Calculated properties

At the DFT (PBEsol) level, Mg2AgGaSe2S2 in Fmm2 shows a highest zone-centre vibration of the computed cell of 350.2 cm⁻¹, a median energy of the optical transitions of 5.655 eV and an energy of mixing from Mg2AgGaS4 and Mg2AgGaSe4 in the I-42m structure of 5.126 meV/atom. At the r2SCAN+SOC level, YTe2 (100) in P4/nmm (thickness t = 15.3 Å) (remark: doubtful: it includes the strain energy of another functional's geometry) shows a surface energy of 0.4 J/m2. According to DFT (PBEsol), Sb substituting for Te in HfSnS2Te2 in Imma (1 in 8) has a lattice constant a of 7.645 Å, a lattice constant b of 7.727 Å, a lattice constant c of 10.72 Å, a mean distance from the doped site to its 3 nearest neighbours of 2.959 Å and a change in volume per atom of -1.052 %. At the BEEF-vdW level, tungsten replacing zirconium (site 1 of 3) in ordered Zr0.625Ti0.375N in P4/mmm (10% W-doped) shows a density of states within about 0.4 eV of the Fermi level of 0.412 states/eV per atom. At the r2SCAN meta-GGA level, antimony replacing tellurium in BeZn3Te4 in I-42m (1 of 16 replaced) shows a lattice constant a of 5.968 Å, a lattice constant c of 12.09 Å, a mean distance from the doped site to its 4 nearest neighbours of 2.562 Å and a change in volume per atom of -0.215 %. At the DFT (PBEsol) level, WMn2Ga in P4/mmm shows a lowest optical phonon at the zone centre (negative if imaginary) of 117.5 cm⁻¹. According to r2SCAN meta-GGA, V substituting for W in W3Ru in Pm-3n (1 in 24) has a substitution energy of -0.7 eV. At the DFT (PBEsol) level, gold replacing nickel in Co2Pt3Ni in P4/mmm (25% Au-doped) shows a lattice constant a of 2.672 Å, a lattice constant c of 22.17 Å, a mean distance from the doped site to its 12 nearest neighbours of 2.742 Å and a change in volume per atom of 2.163 %. According to r2SCAN+D4, a neutral vacancy on the indium sublattice (site 1 of 3) in In3Ga2AlAs6 in Pm (24 atoms per supercell) has a calculated widest gap near the Fermi level of 0.356 eV and a calculated gap between filled and empty levels of 0.000 eV. According to r2SCAN meta-GGA, Al3Ga3P5As in P1 has an energy of formation of -0.6 eV/atom. According to r2SCAN+SOC, Y4IrTe3 in Cmmm has a density of states within about 0.4 eV of the Fermi level of 0.570 states/eV per atom. At the MS1 level, MgZn3SSe3 in Cm (remark: doubtful: it includes the strain energy of another functional's geometry) shows an energy of formation of -0.9 eV/atom.